DFT results

[optB88-vdW on rev-vdW-DF2 geometries] bare Ag(111), ordered monolayer of the carboxylic acid C7H6O2 (R-COOH → RCOO* + ½ H2, R = phenyl), 3.97 molecules per nm², 2 per cell (remark: not checked against measurements): average reaction energy per adsorbate (uncoated surface and gas as reference, negative = favourable) = -0.80 eV
[r2SCAN] ZnTe (F-43m, #216), (111)[-1-12] shear loading, all other σ_ij = 0: strain perpendicular to the slip plane at a shear strain of 1.4% = 0.0 %, strain perpendicular to the slip plane at a shear strain of 3.5% = 0.0 %, strain perpendicular to the slip plane at a shear strain of 7% = 0.1 %, strain perpendicular to the slip plane at a shear strain of 10.5% = 0.3 %, strain perpendicular to the slip plane at a shear strain of 14% = 0.5 %, strain perpendicular to the slip plane at a shear strain of 17.5% = 0.9 %
[r2SCAN ΔSCF on r2SCAN+rVV10 geometries] (101) surface of α-cristobalite SiO₂ with a single-silanol density of 4.9 nm⁻², O atom (in C13H17O4Zr; bonded to 2 O) of the adsorbed product of the step O-Zr(MeCp)2(OMe)* + O3 → O-Zr(MeCp)(OMe)(MeCpO3)* (earlier: Zr(MeCp)2Me(OMe) binds at O-H and loses Me as CH4), adsorbed at a surface density of 0.61 × 10¹⁴ per cm² (remark: its lab check passed, but had no case like this; the product may have lower forms; less sure, as electrons probably drifted into a level that the hole pulls down): E_B(O 1s) (adsorbate-free surface E_vac = 0, calibrated to one experimental line) = 540.35 eV, ΔE_B(O 1s) relative to the substrate line = 2.38 eV, final-state contribution to the O 1s core-level shift relative to the substrate peak = -0.89 eV
[RPBE] W diffusion along the fcc Ir Σ3[1-10](111) STGB (remark: the same calculation in r2SCAN missed its lab check): energy penalty for substitutional occupancy by W relative to its most stable state there = 0.00 eV, relative energy of the substitutional W–vacancy pair on Ir sites, referenced to the most stable W state there = 1.11 eV
[PBEsol] tetragonal P42/nmc HfO₂ with Nd substituting 6.25% of the cation sites and charge-compensating vacancies on 1.56% of the O sites, epitaxially strained to the (111) plane of the polar phase at +2% biaxial strain, in its own lowest-energy orientation, single Hf₃₀Nd₂O₆₃ SQS (remark: the same calculation in r2SCAN+rVV10 missed its lab check; the tetragonal cell is distorted, and is tetragonal only on average): energy relative to the polar orthorhombic Pca2_1 film = 7.0 meV per formula unit
[vdW-DF2] O₃ adsorbed on TiN(111) terminated by a complete F layer on the sites of the next N layer, molecular adsorbate, areal density 1.08 nm⁻² (remark: an idealized termination; at best metastable, as a reacted form is lower in r2SCAN+rVV10; a bond of the surface opens): shortest O_ads–Ti_surf bond distance = 2.07 angstrom
[transition-state theory on rev-vdW-DF2//r2SCAN+rVV10] hydroxylated Al₂O₃(0001) of the α phase, with 15.3 bridging OH groups per nm², reaction O-H* + Zr(MeCp)2Me(OMe) → O-Zr(MeCp)2(OMe)* + CH4 (first ligand exchange), slab area 1.37 nm² per cell (remark: r2SCAN+rVV10 missed its lab check on barriers; a higher saddle may lie on the way; a lower path may exist; crowded by its periodic images): lg(k/s⁻¹) for passage over the barrier from the adsorbed state at 100 °C = -7.9, lg(k/s⁻¹) for passage over the barrier from the adsorbed state at 200 °C = -3.5, lg(k/s⁻¹) for passage over the barrier from the adsorbed state at 300 °C = -0.7, lg(k/s⁻¹) for passage over the barrier from the adsorbed state at 400 °C = 1.3
[r2SCAN] IrSi (Pnma), cleavage on the (101) plane, MnP-type structure, axes b < a < c, cut between atomic planes 0.98 Å apart, with Si outermost on both sides: cohesive stress at a rigid separation of 0.15 Å = 21.7 GPa, cohesive stress at a rigid separation of 0.3 Å = 32.4 GPa, cohesive stress at a rigid separation of 0.45 Å = 36.3 GPa, cohesive stress at a rigid separation of 0.51 Å = 36.6 GPa, cohesive stress at a rigid separation of 0.6 Å = 36.1 GPa, cohesive stress at a rigid separation of 0.8 Å = 32.5 GPa
[transition-state theory with Eckart tunneling on PW6B95-D3(BJ)//ωB97X-D3(BJ)] bimolecular gas-phase abstraction step GeH₃ + RhCl(CO)₂ → GeH₃Cl + Rh(CO)₂ (remark: not checked against measurements; in ωB97M-V at 300 °C it's limited by collisions, so only an upper bound; overstated, as the saddle lies below the reactants): log10 of the bimolecular rate constant in cm³/(molecule·s) at 100 °C (high-pressure limit) = -9.5, log10 of the bimolecular rate constant in cm³/(molecule·s) at 200 °C (high-pressure limit) = -9.5, log10 of the bimolecular rate constant in cm³/(molecule·s) at 300 °C (high-pressure limit) = -9.4, log10 of the bimolecular rate constant in cm³/(molecule·s) at 400 °C (high-pressure limit) = -9.4
[r2SCAN+rVV10] a 5-layer stack of InSe in AbbA BccB CaaC BccB CaaC stacking, sites lettered from the bottom, anions in capitals (remark: not checked against measurements): binding energy per interface between layers = 14.89 meV/Å², electrostatic potential of the top vacuum region relative to the bottom one = -1.1 mV, vertical electric polarisation P_2D (upwards taken as positive) = -0.010 pC/m
[PBEsol] amorphous phase of Ti₃₆W₂₄N₄₀, prepared by the melt-quenching technique (remark: its elements have begun to separate, so it may depend on the cell's size; a learned potential made the glass): characteristic distance from W to its nearest W neighbour = 2.61 angstrom, representative nearest-Ti distance for W atoms = 2.74 angstrom, representative nearest-N distance for W atoms = 2.04 angstrom, characteristic distance from Ti to its nearest Ti neighbour = 2.78 angstrom, representative nearest-N distance for Ti atoms = 1.99 angstrom, characteristic distance from N to its nearest N neighbour = 2.69 angstrom
[r2SCAN+rVV10] HfO₂:Gd (Pca2₁, 6.25% cation-site substitution, 1.56% of O sites vacant for charge balance), epitaxially strained to the (001) plane of the polar phase at -2% biaxial strain, in its own lowest-energy orientation, single Hf₃₀Gd₂O₆₃ SQS: cell volume normalized per cation site = 33.47 Å^3, mean of the two in-plane normal stresses (positive in tension) = -1.0 GPa